r²SCAN+rVV10 predicts that CsNi25Sn5Te10 (P4/m) has a mean surface energy of the equilibrium shape of 0.33 J/m², a share of the equilibrium shape on its main form of face of 79 %, a flatness of the equilibrium shape of 6.79, an elongation of the equilibrium shape of 1 and a formation energy of a 5 nm particle of -0.132 eV per atom.

r²SCAN+rVV10 predicts that a neutral I vacancy (VI) in Cs8I6Pd (P4/mmm) has a change of the net moment by a vacancy of 0.00 μB.